Simulation summary

## hydroxylated α-cristobalite SiO2(101) (single silanols, 4.9 OH/nm²), O atom (in ClH2NOV; bonded to V; accepting 2 H bonds from O) of the adsorbed product of the step O-VOCl2* + NH3 → O-VOCl(NH2)* + HCl (earlier: VOCl3 binds at O-H and loses Cl as HCl), adsorbed at an areal density of 0.61/nm²
r2SCAN+rVV10 results
remark: the product may have lower forms
r(O-V): 1.60 Å
closest H···acceptor contact distance in hydrogen bonds received from O–H groups: 1.83 Å
height relative to the topmost heavy atom of the surface before adsorption: 1.3 Å